[DFT-HSE06] C vacancy near the interface of SiO2 on 4H-SiC(1-100), site coordinated to 4 Si in the 4H-SiC layer, at a distance of 5.6 Å from interface 1 (remark: one site in one model; a metastable level; this method missed its lab check): fixed-geometry 0 → -1 level above the valence-band edge of 4H-SiC = 3.20 eV, E(q = -1, geometry of q = 0) − E(q = -1, relaxed geometry) = 0.54 eV, fixed-geometry -1 → 0 level above the valence-band edge of 4H-SiC = 1.98 eV, E(q = 0, geometry of q = -1) − E(q = 0, relaxed geometry) = 0.67 eV, mass-weighted displacement ΔQ between charge states 0 and -1 = 3.0 amu^½ Å